Computed values

At the DFT (PBEsol) level, Cl substituting for O in beta-PbO2 in P42/mnm (1 in 16) shows a computed E_gap (HOMO-LUMO) of 0.000 eV.
At the DFT (PBEsol) level, the Sn(In) defect (site 1 of 6) in In3P2Sb in Cm, monoclinic (1-in-18 replacement) shows a computed E_gap (HOMO-LUMO) of 0.000 eV.
At the OFR2 level, the Br(Se) defect (site 3 of 5) in Zr2HfSSe5 in P3m1, trigonal (1-in-20 replacement) shows a computed E_gap (HOMO-LUMO) of 0.000 eV.
According to BEEF-vdW, the neutral V(P) defect (next to 4 B) in AlB2P2As in P21, monoclinic (supercell size: 48 atoms) has a computed E_gap (HOMO-LUMO) of 0.032 eV.
At the PBEsol+D3(BJ) level, the Pb(Cu) defect in chalcopyrite GaCuTe2 ((001)-oriented, in-plane biaxial strain of +2%, 1 of 8 sites doped) shows a computed E_gap (HOMO-LUMO) of 0.000 eV.
According to HSE06 hybrid DFT, the Cl(O) defect (site 7 of 7) in MnCaP2O7 in P-1, triclinic (1-in-28 replacement) has a computed E_gap (HOMO-LUMO) of 2.477 eV, a net spin magnetic moment per cell of 19 μ_B and a maximum local spin moment of 4.471 μ_B.
At the HSE06 hybrid DFT level, the Si(P) defect in RuSrP2O8 in C2/m, monoclinic (1-in-6 replacement) shows a computed E_gap (HOMO-LUMO) of 0.306 eV, a net spin magnetic moment per cell of 7 μ_B and a maximum local spin moment of 1.518 μ_B.
At the HSE06 hybrid DFT level, the S(Br) defect (site 1 of 3) in InCsBr3 in P-1, triclinic (1-in-18 replacement) shows a computed E_gap (HOMO-LUMO) of 1.344 eV, a net spin magnetic moment per cell of 1 μ_B and a maximum local spin moment of 0.295 μ_B.